Computed values

H_i in the interface region of Al₂O₃ on In-terminated InAs(001), 7.1 Å into the InAs from interface 1, the upper cation-terminated (001) face of InAs against Al2O3, bonded to 1 As at charge +1, bonded to 1 In at charge -1 | HSE06 hybrid DFT (remark: one site in one model; one charge is only metastable; this method missed its lab check) | transition level above valence band of InAs (+1/0): 1.34 eV | transition level below conduction band of InAs (+1/0): -1.09 eV | transition level above valence band of amorphous Al2O3 (+1/0): 3.70 eV | transition level below conduction band of amorphous Al2O3 (+1/0): 1.74 eV